DFT results

Task: estimate the DFT-PBEsol result for Mg3Ag2In (P4/mmm, #123).
Answer: enthalpy of formation -0.2 eV atom⁻¹

Q: What does optPBE-vdW give for La2Pd2PBiO2 (P4mm, #99)?
A: The enthalpy of formation is -1.9 eV atom⁻¹.

Q: What does DFT (LDA) give for HgMg3Te2Se2 (Cmm2, #35) (remark: doubtful: it includes the strain energy of another functional's geometry)?
A: The enthalpy of formation is -0.8 eV atom⁻¹.

Q: What does PET-OMat-S (machine-learned potential) give for ordered AlSb0.25As0.75 (Pm-3m, #221)?
A: The enthalpy of formation is -0.1 eV atom⁻¹.

Q: What does DFT (LDA) give for AuIn (I41/amd, #141)?
A: The enthalpy of formation is -0.1 eV atom⁻¹.
In the lab, AuIn (phase not stated) shows a formation enthalpy of -10.8 kcal/mol (298.15 K).

Q: What does optB86b-vdW give for BaMgCu2P2 (P-3m1) (remark: doubtful: it includes the strain energy of another functional's geometry)?
A: The enthalpy of formation is -0.7 eV atom⁻¹.

Q: What does PET-OMat-S (machine-learned potential) give for AgCu2Sn2 (P-6m2, #187)?
A: The enthalpy of formation is 0.2 eV atom⁻¹.

Task: estimate the DFT-r2SCAN result for MoIr2CuAl4 (P4mm, #99).
Answer: enthalpy of formation -0.6 eV atom⁻¹

Q: What does BEEF-vdW give for Sn3VS7Te (P3m1) (remark: doubtful: it relaxed to a cell whose proportions differ from the given one's by over 8%)?
A: The enthalpy of formation is -0.5 eV atom⁻¹.

Q: What does DFT (LDA) give for SrPdZn4 (F-43m, #216) (remark: doubtful: it includes the strain energy of another functional's geometry)?
A: The enthalpy of formation is -0.3 eV atom⁻¹.

Task: estimate the SCAN+rVV10 result for In2BNSb2 (Cm, #8).
Answer: enthalpy of formation 0.1 eV atom⁻¹

Q: What does PET-OMat-S (machine-learned potential) give for Pb3SSeTe (P3m1, #156)?
A: The enthalpy of formation is -0.5 eV atom⁻¹.

Q: What does DFT-PBEsol give for TiPtAl2 (Fm-3m)?
A: The enthalpy of formation is -0.6 eV atom⁻¹.

Q: What does PET-OMAD-S (machine-learned potential) give for ordered Ge0.75Si0.25 (C2/m, #12)?
A: The enthalpy of formation is 0.0 eV atom⁻¹.

Task: estimate the rev-vdW-DF2 result for ordered Mo0.5W0.5Si2 (Cmmm, #65).
Answer: enthalpy of formation -0.3 eV atom⁻¹

Q: What does DFT-PBEsol give for Zr2Pd4HgAu (Cmmm)?
A: The enthalpy of formation is -0.7 eV atom⁻¹.

Q: What does vdW-DF3-opt2 give for La2CuAl3 (Cm, #8)?
A: The enthalpy of formation is -0.4 eV atom⁻¹.

Task: estimate the PBEsol+D3(BJ) result for Pb2Zn3CdO6 (C2, #5).
Answer: enthalpy of formation -1.2 eV atom⁻¹

Task: estimate the DFT-r2SCAN result for IrCuZnSn (I-4m2, #119).
Answer: enthalpy of formation -0.1 eV atom⁻¹

Q: What does DFT (LDA) give for Co4GaAlSn2 (Pmmm, #47) (remark: doubtful: it includes the strain energy of another functional's geometry)?
A: The enthalpy of formation is 0.0 eV atom⁻¹.

Q: What does DFT-r2SCAN give for AlIn2Se2O2 (C2/m, #12)?
A: The enthalpy of formation is -1.2 eV atom⁻¹.

Q: What does RPA@PBEsol give for AuNi (Pm-3m, #221) (remark: doubtful: it includes the strain energy of another functional's geometry)?
A: The enthalpy of formation is 0.1 eV atom⁻¹.

Task: estimate the DFT-HSE06 result for ZrPt5Sb (P4/mmm, #123).
Answer: enthalpy of formation -0.9 eV atom⁻¹

Task: estimate the DFT (LDA) result for La2Mn2O3S2 (I4/mmm, #139) (remark: doubtful: it includes the strain energy of another functional's geometry).
Answer: enthalpy of formation -2.4 eV atom⁻¹